DFT results

r²SCAN predicts that ZrO₂ (polar orthorhombic Pca2₁) doped with Cr on 12.5% of the cation sublattice and charge-balanced by vacancies on 3.12% of O sites (zero stress, single Zr₂₈Cr₄O₆₂ SQS, single domain, axis 1 ∥ long axis, axis 3 ∥ P (fluorite reference)) (remark: not checked against measurements) has an elastic constant C44 of 71 GPa, an elastic constant C55 of 63 GPa and an elastic constant C66 of 91 GPa. HSE06 predicts that polar orthorhombic (Pca21) HfO2 with In on 6.25% of the cation sites and Ta on 6.25% of the cation sites (stress-free, one quasi-random Hf28In2Ta2O64 cell, single domain, axis 1 the long one and 3 along the polarization as counted from fluorite) (remark: not checked against measurements) has an elastic constant C44 of 97 GPa, an elastic constant C55 of 86 GPa and an elastic constant C66 of 129 GPa. LDA gives Pca2_1 Hf₀.₅Zr₀.₅O₂:(Al,Sc) with 3.12% Al and 3.12% Sc on the cation sublattice and 1.56% charge-compensating V_O on the O sublattice (zero stress, single Hf₁₅Zr₁₅AlScO₆₃ SQS, single domain, axis 1 ∥ long axis, axis 3 ∥ P (fluorite reference)) (remark: not checked against measurements) an elastic constant C44 of 82 GPa, an elastic constant C55 of 83 GPa and an elastic constant C66 of 121 GPa. r²SCAN predicts that Hf₀.₅Zr₀.₅O₂ (polar orthorhombic Pca2₁) doped with Sc on 6.25% of the cation sublattice and charge-balanced by vacancies on 1.56% of O sites (single-domain (001) epitaxial film at +2% in-plane biaxial strain, single Hf₁₅Zr₁₅Sc₂O₆₃ SQS, 1 ∥ long axis, 3 ∥ polarization defined relative to the fluorite phase) (remark: not checked against measurements) has an elastic constant C44 of 79 GPa, an elastic constant C55 of 59 GPa and an elastic constant C66 of 93 GPa. LDA gives HfO₂ (polar orthorhombic Pca2₁) doped with Sc on 6.25% of the cation sublattice and charge-balanced by vacancies on 1.56% of O sites (single-domain (001) epitaxial film at -2% in-plane biaxial strain, single Hf₃₀Sc₂O₆₃ SQS, 1 ∥ long axis, 3 ∥ polarization defined relative to the fluorite phase) (remark: not checked against measurements) an elastic constant C44 of 91 GPa, an elastic constant C55 of 103 GPa and an elastic constant C66 of 145 GPa. GGA-PBEsol gives ZrO₂ (polar orthorhombic Pca2₁) doped with Mg on 3.12% of the cation sublattice and charge-balanced by vacancies on 1.56% of O sites (single-domain (111) epitaxial film at 0% in-plane biaxial strain, single Zr₃₁MgO₆₃ SQS, 1 ∥ long axis, 3 ∥ polarization defined relative to the fluorite phase) (remark: not checked against measurements) an elastic constant C44 of 76 GPa, an elastic constant C55 of 75 GPa and an elastic constant C66 of 109 GPa. r²SCAN predicts that Pca2_1 Hf₀.₅Zr₀.₅O₂:(Y,Ga) with 6.25% Y and 6.25% Ga on the cation sublattice and 3.12% charge-compensating V_O on the O sublattice (zero stress, single Hf₁₄Zr₁₄Y₂Ga₂O₆₂ SQS, single domain, axis 1 ∥ long axis, axis 3 ∥ P (fluorite reference)) (remark: not checked against measurements) has an elastic constant C44 of 74 GPa, an elastic constant C55 of 58 GPa and an elastic constant C66 of 91 GPa. r²SCAN gives cation–anion codoped Pca2₁ HfO₂ (Y on 6.25% of cation sites, F on 3.12% of anion sites) (zero stress, single Hf₃₀Y₂O₆₂F₂ SQS, single domain, axis 1 ∥ long axis, axis 3 ∥ P (fluorite reference)) (remark: not checked against measurements) an elastic constant C44 of 93 GPa, an elastic constant C55 of 87 GPa and an elastic constant C66 of 128 GPa. r2SCAN+rVV10 predicts that Ti-alloyed polar Pca2₁ HfO₂ with Ti on 6.25% of cation sites (single-domain (001) epitaxial film at +2% in-plane biaxial strain, single Hf₃₀Ti₂O₆₄ SQS, 1 ∥ long axis, 3 ∥ polarization defined relative to the fluorite phase) (remark: not checked against measurements) has an elastic constant C44 of 88 GPa, an elastic constant C55 of 64 GPa and an elastic constant C66 of 108 GPa. GGA-PBEsol gives ZrO₂ (polar orthorhombic Pca2₁) doped with Ga on 6.25% of the cation sublattice and charge-balanced by vacancies on 1.56% of O sites (zero stress, single Zr₃₀Ga₂O₆₃ SQS, single domain, axis 1 ∥ long axis, axis 3 ∥ P (fluorite reference)) (remark: not checked against measurements) an elastic constant C44 of 65 GPa, an elastic constant C55 of 57 GPa and an elastic constant C66 of 94 GPa. r²SCAN gives ZrO₂ (polar orthorhombic Pca2₁) doped with Y on 6.25% of the cation sublattice and charge-balanced by vacancies on 1.56% of O sites (single-domain (111) epitaxial film at -1% in-plane biaxial strain, single Zr₃₀Y₂O₆₃ SQS, 1 ∥ long axis, 3 ∥ polarization defined relative to the fluorite phase) (remark: not checked against measurements) an elastic constant C44 of 81 GPa, an elastic constant C55 of 77 GPa and an elastic constant C66 of 112 GPa. GGA-PBEsol gives polar orthorhombic (Pca21) Hf0.5Zr0.5O2 ((001) film at +3% biaxial strain, one quasi-random Hf16Zr16O64 cell, single domain, axis 1 the long one and 3 along the polarization as counted from fluorite) (remark: not checked against measurements) an elastic constant C44 of 79 GPa, an elastic constant C55 of 53 GPa and an elastic constant C66 of 88 GPa.